Within r2SCAN meta-GGA, CeZrN2Se (space group P3m1, #156) is found to have a theoretical least direct gap of 1.30 eV.
Within HSE06 hybrid DFT, Na2AgAuF4 (sodium silver gold fluoride) (space group P2/m, #10) is found to have a theoretical least direct gap of 3.48 eV.
SnB2O3F2 (space group P31m) was studied in HSE06 hybrid DFT, where its theoretical least direct gap equals 6.01 eV.
Rb3Au3Sb2 (rubidium gold antimonide) (space group R-3m, #166) was studied in HSE06 hybrid DFT, where its theoretical least direct gap equals 1.69 eV.
Within HSE06 hybrid DFT, LiBr3·2H2O (space group P1, #1) is found to have a theoretical least direct gap of 3.48 eV.
Measurements on AlTaO4 (Pbcn) find a density of 7.47 g/cm³ (alumotantite). AlTaO4 (space group Pbcn) was studied in HSE06 hybrid DFT, where its theoretical least direct gap equals 5.07 eV and its density equals 7.54 g/cm³.
Within r2SCAN+rVV10, CdSn4Te5 (cadmium tin telluride) (space group P3m1, #156) is found to have a theoretical least direct gap of 0.50 eV.
CsCu2I3 (cesium copper iodide) (space group Cmcm, #63) was studied in r2SCAN+rVV10, where its theoretical least direct gap equals 2.67 eV.